Computed values

## Al2Ga2P2AsSb (Pmm2)
SCAN results
electron band mass: 0.17 m0

## Ba2AlGa3O8 (P1)
HSE results
electron band mass: 0.40 m0

## TlAuI$_{2}$ (C2/m)
r²SCAN results
electron band mass: 0.52 m0

## ordered LiScSe$_{1.5}$Te$_{0.5}$ (C2)
r²SCAN results
electron band mass: 1.16 m0

## CsMgCuSe2 (Cmme)
r²SCAN results
electron band mass: 0.40 m0

## BaSr$_{4}$N$_{2}$Te$_{2}$ (C2/m)
r2SCAN+D3(BJ) results
electron band mass: 0.69 m0

## Ga$_{3}$ScO$_{6}$ (R$\bar{3}$)
mTASK results
electron band mass: 0.32 m0

## ZrGe$_{4}$SiN$_{8}$ (R3m)
r²SCAN results
electron band mass: 0.25 m0

## Na$_{2}$CaSiSe$_{4}$ (I$\bar{4}$2m)
GGA-PBEsol results
remark: doubtful
electron band mass: 0.47 m0

## CaZnSi$_{2}$N$_{4}$ (I$\bar{4}$)
r²SCAN results
electron band mass: 0.35 m0

## As$_{2}$OS$_{2}$ (P1)
rMGGAC results
electron band mass: 0.35 m0

## ordered Ca$_{3}$Si$_{0.5}$Ge$_{0.5}$O (Fm$\bar{3}$m)
r²SCAN results
remark: doubtful: the gap is so narrow that the bands may be inverted
electron band mass: 0.05 m0

## Sr$_{2}$CaMgO$_{4}$ (I$\bar{4}$m2)
GGA-PBEsol results
electron band mass: 0.34 m0

## ordered AgGa$_{0.5}$Al$_{0.5}$S$_{2}$ (I$\bar{4}$)
PBEsol+D3 results
electron band mass: 0.19 m0

## BaHN (I4mm)
PBEsol+D3(BJ) results
remark: doubtful
electron band mass: 0.31 m0

## MgCdZn2O4 (R3m)
r2SCAN+D3(BJ) results
electron band mass: 0.22 m0

## KNaPbHgCl$_{6}$ (R3)
GGA-PBEsol results
electron band mass: 0.64 m0

## CdIn$_{2}$SnO$_{6}$ (R$\bar{3}$)
SCAN results
electron band mass: 0.20 m0

## CaMgAgAlS4 (I-4)
v2-sregTM results
electron band mass: 0.28 m0

## Li2Sr2BrCl5 (P1)
r²SCAN results
electron band mass: 0.42 m0

## KTlH$_{2}$I$_{4}$ (I422)
GGA-PBEsol results
remark: doubtful
electron band mass: 0.33 m0

## CsLiO (P4/nmm)
DFT-LDA results
electron band mass: 0.53 m0

## ordered RbMg$_{0.5}$Cd$_{0.5}$As (P$\bar{4}$m2)
MN15-L results
electron band mass: 0.11 m0

## Ga5P3As2 (Imm2)
GGA-PBEsol results
electron band mass: 0.08 m0

## Sr2LuPO6 (Fm-3m)
r²SCAN results
electron band mass: 0.77 m0

## Cs$_{2}$Li$_{2}$ZrSe$_{4}$ (C222)
r2SCAN+D3(BJ)-ATM results
electron band mass: 1.08 m0

## ordered HfAuIn$_{0.75}$Ga$_{0.25}$ (P$\bar{4}$3m)
GGA-PBEsol results
electron band mass: 0.31 m0

## CuAgZnTiS$_{4}$ (I$\bar{4}$)
rSCAN results
electron band mass: 1.36 m0

## HfZrPtS$_{6}$ (P3m1)
DFT-LDA results
remark: doubtful: the gap is so narrow that the bands may be inverted
electron band mass: 0.50 m0

## MgCdSi2P4 (I-4)
GGA-PBEsol results
electron band mass: 0.41 m0

## MgHgZnSe$_{3}$ (P3m1)
AM05 results
electron band mass: 0.05 m0

## K$_{2}$AgTlI$_{4}$ (P2/m)
r²SCAN results
electron band mass: 0.44 m0